Simulation summary

Crystal & Case & Theory & Remark & Harmonic vibrational frequency (intensity-weighted average) [cm-1] & Harmonic wavenumber with deuterium substituted for hydrogen [cm-1] \\
\hline
α-cristobalite SiO2(101) with 4.9 single silanols per nm² & band of the Si-O stretch of OH bonded to Si (mixed with the motion of the slab's own bonds; bend of OH bonded to Si; the higher in wavenumber of 2 such; 2 modes per cell) at the reacting site after the step O-MoCl4* + N2H4 → O-MoCl3(NHNH2)* + HCl (earlier: MoCl5 binds at O-H and loses Cl as HCl), 1.6 nm² cell & r2SCAN+rVV10 & such values missed their lab check in r2SCAN+rVV10; the product may have lower forms & 989 & 891 \\